First-principles data

We ran one-shot HSE06 on r2SCAN+rVV10 orbitals and geometries on an unsupported (110) slab of rutile GeO2 (space group P42/mnm) containing 6 cation layers (bare 2×1 supercell of 36 Å² with 1 Si substituting for Ge, dopants in the surface cation layer) (remark: not checked against measurements) and found that its solution energy (taking up α-cristobalite and giving off rutile GeO2) is 0.994 eV per Si.